DFT results

[PBEsol, quasi-harmonic to first order] NbBO4 [I41/amd]: mean linear thermal expansivity at 300 K calculated with the PBEsol functional = 3.3 ppm/K, mean linear CTE (300–1000 K, PBEsol) = 4.9 ppm/K, Grüneisen γ (PBEsol, 300 K) = 0.92, PBEsol thermal pressure coefficient at 300 K = 2.60 MPa/K, a-axis thermal expansion coefficient at 300 K (PBEsol) = 3.5 ppm/K, PBEsol linear thermal expansion coefficient along the b axis at 300 K = 3.5 ppm/K
[r²SCAN] barium gold indium oxide Ba3Au3InO6 [R-3m]: density ρ = 7.30 g/cm^3, signed distance to the hull of all other phases (positive above) = 109 meV per atom, atomisation energy per atom = 4.44 eV per atom
[HSE] lead titanium tin oxide Pb5Ti6SnO18 [P4mm]: density ρ = 7.05 g/cm^3, signed distance to the hull of all other phases (positive above) = 32 meV per atom
[HSE] NaBaH2F [Pnma]: theoretical band gap = 4.14 eV
[HSE] gold aluminum oxide AuAlO2 [R-3m]: magnetization M = 0.00 μB/atom
[HSE] cadmium beryllium selenide Cd3BeSe4 [P-43m]: theoretical band gap = 2.12 eV
[HSE] fluorite-type BaBr2 [Fm-3m]: theoretical lowest direct bandgap = 5.91 eV
[r²SCAN+rVV10, from the Fermi surface] tetra-auricupride (CuAu): average unscreened plasma frequency = 8.81 eV
[Boltzmann transport at a constant relaxation time (r²SCAN's bands fitted to HSE06's, with spin-orbit coupling)] beryllium nickel oxide BeNiO3 [P63/mmc], temperature: 600, bands: hse06, doping: 21: n-type Seebeck coefficient S (CRTA, n = 10²¹ cm⁻³, T = 600 K) = -172 μV/K, conductivity mass for n-type doping of 10²¹ cm⁻³ at 600 K = 1.44 m_e, complexity factor Nv*K* for n-type doping of 10²¹ carriers/cm³ at 600 K = 4.2, maximum n-type power factor at 600 K (τ = 10 fs) = 57.6 μW/(cm K²), doping-optimised n-type power factor along the most favourable axis at 600 K for a 10 fs scattering time = 72.9 μW/(cm K²), n-type power factor anisotropy at 600 K (best-axis peak over worst-axis value at the same doping) = 2.6
[r²SCAN, averaged at 300 K, over all directions] GeSi2O6 [P212121]: mean hole effective mass mh* = 7.33 m_e
[r²SCAN] AgAl3 [Pm-3m], (111) surface: E_vac − EF = 4.12 eV
[G0W0@r²SCAN] Ca2SnGeTe4 [Cm], start: r²SCAN, carriers: holes: G₀W₀ quasiparticle hole mass in the direction of smallest mass = 0.12 m_e, one-shot GW effective mass of holes in the heaviest direction = 0.18 m_e, assured valence-band density of states effective mass in the G0W0 approximation = 0.13 m_e, hole Fermi-surface complexity factor from one-shot GW = 0.9, assured G₀W₀ valence-band complexity factor = 0.9